Within r²SCAN, LaRhSbO [P4/nmm] is found to have a computed VBM–CBM gap of 0.0 eV.
Within r²SCAN, PdAu3Zn2 [C2/m] is found to have a computed VBM–CBM gap of 0.0 eV.
ScAlCO [P63mc] was studied in HSE06, where its computed VBM–CBM gap equals 2.2 eV.
Within r²SCAN, La8Rh2Ir3 [C2/m] is found to have a computed VBM–CBM gap of 0.0 eV.
In6IrSe2S [P1] was studied in r2SCAN+rVV10, where its computed VBM–CBM gap equals 0.0 eV.
CsPaI6 [R-3m] was studied in r2SCAN+rVV10, where its computed VBM–CBM gap equals 1.2 eV.
CeY2S5 [Cmcm] was studied in HSE06, where its computed VBM–CBM gap equals 1.9 eV.
TlFeO3 [Pnma] was studied in r2SCAN+U, where its computed VBM–CBM gap equals 0.7 eV.
Within HSE06, KHgScCl6 [P-31c] is found to have a computed VBM–CBM gap of 4.1 eV.
Within HSE06, AcOCl [P4/nmm] is found to have a computed VBM–CBM gap of 5.8 eV.
Within HSE06, C16H16ClNO3S [P21] is found to have a computed VBM–CBM gap of 4.2 eV.
CsRb2OsO4 [I-4m2] was studied in HSE06, where its computed VBM–CBM gap equals 1.8 eV.
Within HSE06, C19H16FeOS [P1] is found to have a computed VBM–CBM gap of 3.9 eV.
HgAuO2 [P-1] was studied in HSE06, where its computed VBM–CBM gap equals 1.3 eV.
Within r2SCAN+rVV10, Sn2SiS4 [Cm] is found to have a computed VBM–CBM gap of 1.0 eV. Measurements on Sn2SiS4 (monoclinic, P21/c) find a band gap of 2.0 eV.
Within GW (G0W0 from r2SCAN), Sr3ScRhO6 [R-3c] is found to have a computed VBM–CBM gap of 4.3 eV.
Within HSE06, Mn3PSe8 [R-3m] is found to have a computed VBM–CBM gap of 0.1 eV.
Within HSE06, Tl3Cd2VF9 [P-3m1] is found to have a computed VBM–CBM gap of 1.4 eV.
Within HSE06, Rb5SbO5 [C2] is found to have a computed VBM–CBM gap of 2.8 eV.
Within r²SCAN, Li2Ca2IrO6 [C2/m] is found to have a computed VBM–CBM gap of 1.1 eV.
Ca2Ag4Al5 [Immm] was studied in r²SCAN, where its computed VBM–CBM gap equals 0.0 eV.
Within r²SCAN, Nb5Ru6Pt [Immm] is found to have a computed VBM–CBM gap of 0.0 eV.
Nb5W4Fe [P4/mmm] was studied in r²SCAN, where its computed VBM–CBM gap equals 0.0 eV.
La5Rh2Pd2 [Cmce] was studied in r²SCAN, where its computed VBM–CBM gap equals 0.0 eV.
Mg4PdBi [C2/c] was studied in r²SCAN, where its computed VBM–CBM gap equals 0.0 eV.
AuTaF6 [R-3] was studied in r²SCAN, where its computed VBM–CBM gap equals 2.2 eV.
Within HSE06, SrFeF4 [I4/mcm] is found to have a computed VBM–CBM gap of 4.4 eV.
Within HSE06, Y4ScAs5 [I4/m] is found to have a computed VBM–CBM gap of 0.0 eV.
Within HSE06, LiGaBr4 [P21/c] is found to have a computed VBM–CBM gap of 4.7 eV.
Within HSE06, CaNiP2O7 [P-1] is found to have a computed VBM–CBM gap of 5.5 eV.
CsHgAuS2 [Cmme] was studied in r2SCAN+rVV10, where its computed VBM–CBM gap equals 1.9 eV.
C20H14N4O4 [P-1] was studied in HSE06, where its computed VBM–CBM gap equals 2.2 eV.